Formula & Symmetry & System & Functional & Remark & Adsorption energy per N atom (against ½ N2, negative if bound, without zero-point energy) [eV] \\
\hline
elemental ruthenium (Ru) & P6$_3$/mmc & unsupported (0001) film with a thickness of 1.71 nm, made, 8 layers of atoms, upper face decorated with ordered nitrogen adatoms at an areal density of 7.9 nm⁻² & PBEsol on rescaled r2SCAN geometries & not checked against measurements & -0.86 \\
copper (Cu) & Fm$\bar{3}$m & unsupported (111) film with a thickness of 0.62 nm, made, 3 layers of atoms, upper face decorated with ordered nitrogen adatoms at an areal density of 9 nm⁻² & RPBE on rescaled r2SCAN geometries & not checked against measurements & 2.21 \\
nickel monoaluminide (NiAl) & Pm$\bar{3}$m & unsupported (100) film with a thickness of 1.29 nm, made, 9 atomic layers thick, Al-terminated top and bottom, top side covered with 6.1 ordered N adatoms per nm² & RPBE on rescaled r2SCAN geometries & not checked against measurements & -0.63 \\
elemental rhodium (Rh) & Fm$\bar{3}$m & unsupported (111) film with a thickness of 1.76 nm, made, 8 layers of atoms, upper face decorated with ordered nitrogen adatoms at an areal density of 8 nm⁻² & RPBE on rescaled r2SCAN geometries & not checked against measurements; for the clean film: the relaxation wasn't fully converged & 0.35 \\
scandium trialuminide (Al$_3$Sc) & Pm$\bar{3}$m & unsupported (111) film with a thickness of 1.18 nm, made, 5 layers of atoms, upper face decorated with ordered nitrogen adatoms at an areal density of 3.5 nm⁻² & DFT-r2SCAN & not checked against measurements & -1.39 \\